HfTi2N (space group P63/mmc) by DFT-r2SCAN → density ρ 8.13 g/cc, E_hull (compound itself excluded from the hull) 115 meV/atom, atomisation energy per atom 6.13 eV/atom, Fermi-level density of states 0.97 per eV per atom
LiGe3Te4 (space group Cmmm) by r2SCAN+rVV10 → density ρ 6.06 g/cc, E_hull (compound itself excluded from the hull) 57 meV/atom, atomisation energy per atom 3.20 eV/atom, Fermi-level density of states 0.44 per eV per atom
MgZn4Te5 (space group P3m1) by r2SCAN+rVV10 → density ρ 5.27 g/cc, E_hull (compound itself excluded from the hull) 17 meV/atom, atomisation energy per atom 2.72 eV/atom
BiIn26N27 (space group F-43m) by r2SCANh → density ρ 7.03 g/cc, E_hull (compound itself excluded from the hull) 59 meV/atom
GdCd5 (space group Cmmm) by DFT-r2SCAN → density ρ 8.63 g/cc, E_hull (compound itself excluded from the hull) 33 meV/atom, atomisation energy per atom 1.76 eV/atom, Fermi-level density of states 0.39 per eV per atom
Na3Ca2SbS6 (space group C2/m) by DFT-r2SCAN → density ρ 2.86 g/cc, E_hull (compound itself excluded from the hull) 18 meV/atom, atomisation energy per atom 3.73 eV/atom
FeNiAs4 (space group P21/c) by DFT-r2SCAN → density ρ 7.23 g/cc, E_hull (compound itself excluded from the hull) 18 meV/atom, atomisation energy per atom 3.67 eV/atom, Fermi-level density of states 0.16 per eV per atom [observed: Fe0.5Ni0.5As2 (alloy, loellingite, Pnnm): density = 7.28 g/cm³]
Ba5Nb4O15 (space group P-3m1), treated as non-magnetic by DFT-r2SCAN → density ρ 6.24 g/cc, atomisation energy per atom 6.48 eV/atom
Sr8O7(O2) (space group Immm), treated as non-magnetic by r2SCAN+U → density ρ 4.86 g/cc
Nb2NiSe4 (space group P-3m1) by r2SCAN+rVV10 → density ρ 6.99 g/cc, E_hull (compound itself excluded from the hull) 70 meV/atom, atomisation energy per atom 5.01 eV/atom, Fermi-level density of states 0.37 per eV per atom
AgCd2InS4 (space group I-42m) by r2SCAN+rVV10 → density ρ 4.85 g/cc, E_hull (compound itself excluded from the hull) 5 meV/atom, atomisation energy per atom 3.27 eV/atom
TlTaO4 (space group P2/c) by DFT-r2SCAN → density ρ 9.69 g/cc, E_hull (compound itself excluded from the hull) -27 meV/atom, atomisation energy per atom 5.72 eV/atom
PuRuB2 (space group Pnma) by DFT-r2SCAN → density ρ 12.19 g/cc, E_hull (compound itself excluded from the hull) -25 meV/atom, atomisation energy per atom 6.03 eV/atom, Fermi-level density of states 0.52 per eV per atom
Ti6Rh7Ga16 (space group Fm-3m) by DFT-r2SCAN → density ρ 8.02 g/cc, E_hull (compound itself excluded from the hull) 64 meV/atom, atomisation energy per atom 4.45 eV/atom, Fermi-level density of states 0.48 per eV per atom
HgWO4 (space group C2/c) by r2SCAN+rVV10 → density ρ 9.31 g/cc, E_hull (compound itself excluded from the hull) -35 meV/atom, atomisation energy per atom 5.16 eV/atom [observed: density = 9.212 g/cm³ (monoclinic)]
Na3ZrNbSi3O12 (space group Cc) by r2SCAN+rVV10 → density ρ 3.39 g/cc, E_hull (compound itself excluded from the hull) 37 meV/atom, atomisation energy per atom 6.18 eV/atom
CaRhH2 (space group P4/mmm) by DFT-r2SCAN → density ρ 5.26 g/cc, E_hull (compound itself excluded from the hull) 10 meV/atom, atomisation energy per atom 3.67 eV/atom, Fermi-level density of states 0.21 per eV per atom
BiSb3Te3S3 (space group Cm) by r2SCAN+rVV10 → density ρ 5.88 g/cc, E_hull (compound itself excluded from the hull) 31 meV/atom, atomisation energy per atom 3.00 eV/atom
Ba8Sr23VO32 (space group P4/mmm) by DFT-r2SCAN → density ρ 5.28 g/cc, E_hull (compound itself excluded from the hull) 78 meV/atom, atomisation energy per atom 5.22 eV/atom
CuBSeS (space group I212121) by DFT-r2SCAN → density ρ 4.99 g/cc, E_hull (compound itself excluded from the hull) 37 meV/atom, atomisation energy per atom 4.20 eV/atom
ordered Sr0.25Ca0.75TiO3 (space group Pm) by DFT-r2SCAN → density ρ 4.32 g/cc, E_hull (compound itself excluded from the hull) 11 meV/atom, atomisation energy per atom 6.48 eV/atom
Y3Sb2S (space group P-3m1) by DFT-r2SCAN → density ρ 5.59 g/cc, E_hull (compound itself excluded from the hull) 39 meV/atom, atomisation energy per atom 5.05 eV/atom, Fermi-level density of states 0.27 per eV per atom
Pm2Eu (space group I4/mmm) by DFT-r2SCAN → density ρ 6.68 g/cc, E_hull (compound itself excluded from the hull) 11 meV/atom, Fermi-level density of states 1.20 per eV per atom
chalcopyrite CuInTe2 by DFT-r2SCAN → density ρ 5.94 g/cc, E_hull (compound itself excluded from the hull) -34 meV/atom, atomisation energy per atom 3.07 eV/atom [observed: density = 6.1 g/cm³ (chalcopyrite), cohesive energy = 2.78 eV per atom (heat of atomization)]